DFT results

a-InGaZnO4, O atom (bonded to 2 In and 2 Ga; 2.54 Å from the defect) at an O vacancy (charge +2; the missing O was bonded to 1 In, 1 Ga and 1 Zn; nearest metals Ga at 2.3 Å, In at 2.5 Å, Zn at 2.7 Å, Ga at 2.7 Å and Ga at 3.2 Å) by LAK on r2SCAN geometries (remark: such values missed their lab check; a learned potential made the glass) → C_Q(¹⁷O) 4.12 MHz